Q: What does r²SCAN give for C26 Hf13 O1 Ti26 [R-3] (spin-paired calculation)?
A: The formation energy per atom is -0.9 eV/atom.